Computed values

| Formula | Symmetry | System | Method | Computed smallest direct gap [eV] |
|---|---|---|---|---|
| Lu₂Ti₂O₇ (lutetium dititanate) | #227 | in the Lu₂Hf₂O₇ lattice | r²SCAN+D3(BJ)-ATM | 3.053 |